{"compound": "amorphous SiO2 with 4.1 OH per nm²", "system": "band of the umbrella of CH3 bonded to C (one mode per cell) at the reacting site after the step O-H* + O-Si(nPr)Cl2* → (O)2Si(nPr)Cl* + HCl (earlier: Si(nPr)Cl3 binds at O-H and loses Cl as HCl), 1.5 nm² cell", "method": "rev-vdW-DF2", "remark": "such values missed their lab check in r2SCAN+rVV10; one small patch, and a learned potential made the glass; the product may have lower forms", "harm. freq. [cm-1]": 1362}
{"compound": "symmetric tilt grain boundary in hcp Ti with tilt axis [1-210] and grain boundary plane (20-25)", "method": "PBEsol + Landauer transport", "remark": "the same calculation in r2SCAN missed its lab check", "ASR (area-specific resistance) [fΩ m²]": 1.52, "mean electron reflectance [%]": 50.8, "Landauer conductance per unit cross-sectional area [×10¹⁵ S/m²]": 0.3351}
{"compound": "monoclinic gallium oxide", "system": "pair made of indium incorporated on the gallium sublattice and zinc incorporated on the gallium sublattice, charge 0, spin 1/2, on the Ga site with 4 O at a mean 1.84 Å and the Ga site with 6 O at a mean 2.00 Å, about Cs symmetry, nucleus: O with 2 Ga at 1.80 to 1.88 Å and 1 Zn at 1.88 Å, 2.98 Å from the atom with the most spin, mean of 2 alike", "method": "PBEsol on HSE06 geometries", "¹⁷O hyperfine coupling (A_xx + A_yy + A_zz)/3 [MHz]": -2.43, "¹⁷O anisotropic HFCC A_aniso (A∥ = A_iso + 2A_aniso) [MHz]": -5.45, "¹⁷O nuclear quadrupole coupling e²Qq/h [MHz]": 6.17, "site spin magnetisation (Voronoi-cell integration) [electrons]": 0.050}
{"compound": "single Co adatom on Mo(110) with Zn in a quarter of its top layer", "method": "r2SCAN+rVV10", "remark": "the added element's arrangement is assumed", "nearest-neighbour distance to Mo at the saddle point for the most facile hop [Å]": 2.34, "adatom height at the transition state of the easiest hop, relative to the clean surface's outermost atom [Å]": 1.71, "Bader charge at the saddle point of the lowest-barrier hop [e]": -0.09, "abs(m_s) of the adatom from Hirshfeld partitioning, saddle point of the lowest-barrier hop [Bohr magnetons]": 2.13}
{"compound": "tetragonal strontium titanate", "space_group": "I4/mcm", "system": "nickel incorporated on the titanium sublattice, charge -1, spin 1/2, about C1 symmetry, nucleus: Ti with 6 O at 1.89 to 2.04 Å, 3.89 Å from the atom with the most spin", "method": "HSE", "remark": "not checked against measurements; some of the distortion may be the host's own; the sign means little, as η is near 1", "nuclear quadrupole coupling constant C_Q of ⁴⁷Ti [MHz]": 4.24, "η_EFG": 0.95}
{"compound": "initially bare anatase TiO2(001), after replacing 10.9 O per nm² by 2 F each", "system": "removal of one surface atom as TiF4(g), 1.28 nm² cell", "method": "RPBE//r2SCAN+rVV10", "remark": "not checked against measurements; a rebuilt layer, which a real surface needn't reach; an upper bound; the starting surface has a lower form", "ΔE_rem (minimum over sites found, any ligands supplied by the surface) [eV]": -0.31}
{"compound": "cyclo[CH(O)CH2CH2CHCHCH2CH2CH]* → cyclo[C(O)CH2CH2CHCHCH2CH2CH]* + H* on Pt(111)", "method": "RPBE//rev-vdW-DF2", "remark": "not checked against measurements", "energy of reaction with all species adsorbed separately [eV]": -0.94}
{"compound": "ionization of the monoanion [Cu(C10H13N2O8)]⁻ to the dianion [Cu(C10H12N2O8)]²⁻ and H⁺ in aqueous media", "system": "ligand, in any protonation state: ethylenediaminetetraacetate", "method": "ωB97M-V/SMD//B3LYP-D4 with no outer waters and a literature proton hydration energy", "remark": "this method missed its lab check; the method's mean absolute error on like measurements is 4.1 log units", "−log K_a at 25 °C": 2.6, "standard molar Gibbs energy of reaction at 25 °C [kJ/mol]": 14.9}
{"compound": "amorphous In-Ga oxide (In:Ga = 3:1)", "system": "O atom (bonded to 2 In and 1 Ga; 2.75 Å from the defect) at interstitial H (charge +1; as a hydroxyl; nearest metals Ga at 2.2 Å, In at 2.6 Å, In at 3.0 Å, Ga at 3.1 Å and In at 3.2 Å)", "method": "r²SCAN", "remark": "such values missed their lab check; a learned potential made the glass", "C_Q (e²qQ/h) of ¹⁷O [MHz]": 5.06, "quadrupolar asymmetry": 0.06}
{"compound": "exchange reaction HfI4(g) + BCl3(g) → HfClI3(g) + BCl2I(g)", "method": "ωB97M-V//ωB97X-D3(BJ)", "remark": "not checked against measurements", "enthalpy of the singlet transition state for step 2 of 2 relative to the separated reactants at 298 K [kJ/mol]": 24.7}
{"compound": "c-indium oxide", "system": "nitrogen incorporated on the oxygen sublattice, total magnetization (μB): 2 for q = +3, 1 for q = +2", "method": "HSE", "remark": "the host also self-traps holes; from an extrapolated curve; such barriers missed their lab check, and real ones can be far lower", "ΔE_b for h⁺ capture (Marcus), initial charge state +2 [eV]": 0.00}
{"compound": "second transition state in the aqueous oxidation of the Si-H bond of SiH2(CH3)-H (a cluster model of hydrogen-rich SiC or SiCO) by HO2⁻", "system": "3 further explicit waters, etchant at 1 mol/L, multistep oxidation; at this point: H-O forms, Si-H breaks, O-O breaks and H transfer", "method": "B3LYP-D4/C-PCM", "r(Si–H_leaving) [Å]": 1.628, "imaginary frequency (absolute value) [cm-1]": 652}
{"compound": "the reaction N2O* → N2* + O* on Ru(0001) precovered with 2.9 tmm per nm²", "system": "1.02 nm² cell, tmm: trimethylenemethane", "method": "rev-vdW-DF2", "remark": "the saddle has no imaginary mode on a rigid slab; the saddle is mainly another motion than the bond's breaking", "length of the breaking N-O bond in the transition state [Å]": 1.40, "net Bader charge of the adsorbate at the transition state [e]": -1.05, "E_ZPE(TS) − E_ZPE(IS) [eV]": -0.03}
{"compound": "aluminum nitride (AlN)", "system": "pair made of titanium incorporated on the aluminum sublattice and zirconium incorporated on the aluminum sublattice, charge -1, spin 1/2, about Cs symmetry, nucleus: Al with 4 N at 1.87 to 1.88 Å, 2.83 Å from the atom with the most spin, mean of 2 alike", "method": "PBEsol on HSE06 geometries", "remark": "the ground state is unsure; the isotropic part lacks core polarization", "²⁷Al Fermi contact coupling A_iso [MHz]": 12.8, "²⁷Al anisotropic hyperfine constant b (A∥ = a + 2b) [MHz]": 1.32}
{"compound": "HF-exposed β-Si3N4(0001) with 6.0 OH/nm² and 6.0 NH/nm², after 0.7 HF/nm² had adsorbed", "system": "1.50 nm² surface cell", "method": "r2SCAN+rVV10", "remark": "from a provisional projection; the starting surface has a lower form", "mean ICOHP for H-O pairs where the added H binds to 1 O [eV]": -9.26, "mean ICOBI per H–O bond, added H with 1 O neighbours": 0.74}
{"compound": "PtF6 + HCl → PtClF5 + HF (gas-phase protonolysis)", "method": "ωB97M-V//ωB97X-D3(BJ)", "remark": "this method missed its lab check on activation energies; strong spin-orbit coupling is left out", "H(TS) − H(separated reactants) at 298 K for triplet step 1 of 2 [kJ/mol]": -3.7}